Calculated properties

scheelite-type CaMoO4, +1% (001) biaxial strain by DFT (PBEsol) -> strain normal to the (001) plane -0.752 %
tetragonal SnPb2Si13 (tin lead silicide) in P-42m, no. 111, -1.2% (001) biaxial strain by r2SCAN meta-GGA -> strain normal to the (001) plane 0.935 %
tetragonal SrPtGe3 (strontium platinum germanide) in I4mm, no. 107, -1.5% (001) biaxial strain by r2SCAN meta-GGA -> strain normal to the (001) plane 1.553 %
tetragonal NbMo2CrN2 (niobium molybdenum chromium nitride) in P4mm, no. 99, +3% (001) biaxial strain by DFT (PBEsol) -> strain normal to the (001) plane -1.806 %
tetragonal Ir-Cu-Al compound Ir5CuAl4 in P4/mmm, no. 123, -1.5% (001) biaxial strain by r2SCAN meta-GGA -> strain normal to the (001) plane 1.379 %
tetragonal Ca4SSb2 in I-42d, no. 122, +1% (001) biaxial strain by HSE06 hybrid DFT -> strain normal to the (001) plane -0.500 %
CuAu-type CuInS2, +0.8% (001) biaxial strain by HSE06 hybrid DFT -> strain normal to the (001) plane -1.114 %
tetragonal MnGaGe (manganese gallium germanide) in P4/nmm, no. 129, +3.6% (001) biaxial strain by DFT (PBEsol) -> strain normal to the (001) plane -2.225 %
Li2SrNb2O7 in I4/mmm, +0.5% biaxial strain in the (001) plane by HSE06 hybrid DFT -> strain normal to the (001) plane -0.673 %
tetragonal UAuSb2 (uranium gold antimonide) in P4/nmm, no. 129, +3% (001) biaxial strain by DFT (PBEsol) -> strain normal to the (001) plane -2.904 %
tetragonal V2CoNiSi2 (vanadium cobalt nickel silicide) in P-4m2, no. 115, +1% (001) biaxial strain by DFT (PBEsol) -> strain normal to the (001) plane -0.862 %
tetragonal SnHgZn2S4 (tin mercury zinc sulfide) in I-42m, no. 121, -1% (001) biaxial strain by HSE06 hybrid DFT -> strain normal to the (001) plane 1.235 %
tetragonal Ag3BiSe4 (silver bismuth selenide) in I-42m, no. 121, +1.2% (001) biaxial strain by r2SCAN meta-GGA -> strain normal to the (001) plane -2.004 %
tetragonal La2InO2 (lanthanum indium oxide) in I4/mmm, no. 139, -1.6% (001) biaxial strain by r2SCAN meta-GGA -> strain normal to the (001) plane 1.546 %
tetragonal AsSeSm in P4/nmm, no. 129, -1.2% (001) biaxial strain by DFT (PBEsol) -> strain normal to the (001) plane 1.127 %
Sc2ZnSb4 in P-4m2, -0.8% biaxial strain in the (001) plane by r2SCAN meta-GGA -> strain normal to the (001) plane 1.075 %
Hf8NiCo3 in P4/mmm, +2.25% biaxial strain in the (001) plane by r2SCAN meta-GGA -> strain normal to the (001) plane -2.693 %
tetragonal Ni5AlSe2 (nickel aluminum selenide) in I4/mmm, no. 139, +0.75% (001) biaxial strain by r²SCAN+D3(BJ) -> strain normal to the (001) plane -0.792 %
tetragonal PuPt2Si2 (plutonium platinum silicide) in P4/nmm, no. 129, +0.5% (001) biaxial strain by DFT (PBEsol) (remark: not the ground state) -> strain normal to the (001) plane -0.586 %
tetragonal LaNd2SnO (lanthanum neodymium tin oxide) in P4/mmm, no. 123, +2% (001) biaxial strain by DFT (PBEsol) -> strain normal to the (001) plane -1.119 %
YGe2 in I41/amd, +2% biaxial strain in the (001) plane by r2SCAN meta-GGA -> strain normal to the (001) plane -1.381 %
tetragonal Ir-Pt-Ni-Al compound IrPtNi3Al5 in P4mm, no. 99, -1.2% (001) biaxial strain by r2SCAN meta-GGA -> strain normal to the (001) plane 1.864 %
tetragonal SrMnSb2 (strontium manganese antimonide) in P4/nmm, no. 129, +0.75% (001) biaxial strain by r2SCAN meta-GGA -> strain normal to the (001) plane -0.543 %
tetragonal Nb5Te4 (niobium telluride) in I4/m, no. 87, -0.5% (001) biaxial strain by r2SCAN meta-GGA -> strain normal to the (001) plane 0.491 %
BeO in P42/mnm, +0.5% biaxial strain in the (001) plane by DFT (PBEsol) -> strain normal to the (001) plane -0.245 %
K2NiF4-type Ca2GeO4 in I4/mmm, no. 139, -0.75% (001) biaxial strain by HSE06 hybrid DFT -> strain normal to the (001) plane 0.535 %
tetragonal Cd2Zn3Se5 (cadmium zinc selenide) in I-4m2, no. 119, +1.2% (001) biaxial strain by HSE06 hybrid DFT -> strain normal to the (001) plane -1.484 %
tetragonal AsCuOPd in P4/nmm, no. 129, +0.75% (001) biaxial strain by r2SCAN meta-GGA -> strain normal to the (001) plane -0.903 %
tetragonal Mo-Rh-Sn compound MoRh6Sn in P4/mmm, no. 123, -2% (001) biaxial strain by r2SCAN meta-GGA -> strain normal to the (001) plane 1.995 %
CuSnSb2 in I-42d, +0.75% biaxial strain in the (001) plane by r2SCAN meta-GGA -> strain normal to the (001) plane -1.093 %
Ruddlesden–Popper O7Ru2Sr3 in I4/mmm, no. 139, -1.6% (001) biaxial strain by r2SCAN meta-GGA -> strain normal to the (001) plane 1.060 %
Ru2Co11NiZn2 in I4/mmm, +1% biaxial strain in the (001) plane by DFT (PBEsol) -> strain normal to the (001) plane -1.210 %